Computed values

CoTa (space group Pmma, orthorhombic); DFT (r2SCAN); density: 14.37 g/cm³; mean distance to the nearest neighbour: 2.596 Å; lattice constant a: 13.11 Å; lattice constant b: 2.777 Å; lattice constant c: 4.569 Å; mean distance from the Co site to its 12 nearest neighbours: 2.698 Å
Cd4SeTe3 (space group P-43m, cubic), (001)-plane biaxial strain: -1.6%; DFT (r2SCAN); density: 5.693 g/cm³; mean distance to the nearest neighbour: 2.736 Å; shortest distance from Se to its first shell of neighbours: 2.686 Å; longest distance from Se to its first shell of neighbours: 2.686 Å; strain normal to the (001) plane: 2.166 %
AlNi2Ti (space group Fm-3m, cubic); DFT (r2SCAN); density: 6.387 g/cm³; mean distance to the nearest neighbour: 2.532 Å; lattice constant a: 5.847 Å; mean distance from the Ni site to its 8 nearest neighbours: 2.532 Å [experimental value: density = 6.38 g/cm³ (DO3), a = 5.85 Å (L2_1 (Heusler))]
PbZnO2 (space group P4mm); r2SCAN+rVV10; density: 7.370 g/cm³; mean distance to the nearest neighbour: 2.137 Å; lattice constant a: 3.972 Å; lattice constant c: 13.05 Å; mean distance from the Pb site to its 4 nearest neighbours: 2.322 Å
LaAsO4 (space group I41/amd); hybrid DFT (HSE06); density: 5.147 g/cm³; mean distance to the nearest neighbour: 1.821 Å; lattice constant a: 7.395 Å; lattice constant c: 6.556 Å; mean distance from the As site to its 4 nearest neighbours: 1.694 Å
Cd4La3CePd8 (space group R-3m); DFT (PBEsol); density: 9.192 g/cm³; mean distance to the nearest neighbour: 2.793 Å; lattice constant a: 9.247 Å; lattice constant c: 13.60 Å; mean distance from the Ce site to its 8 nearest neighbours: 3.012 Å
Sc3Ga (space group I4/mmm); DFT (r2SCAN); density: 4.001 g/cm³; mean distance to the nearest neighbour: 2.974 Å; lattice constant a: 4.206 Å; lattice constant c: 9.602 Å; shortest distance from Ga to another atom: 2.974 Å
InLaO4Rb2 (space group P2/m, monoclinic); DFT (r2SCAN); density: 5.746 g/cm³; mean distance to the nearest neighbour: 2.452 Å; lattice constant a: 6.075 Å; lattice constant b: 3.566 Å; lattice constant c: 6.843 Å; β of the conventional cell: 107.7 °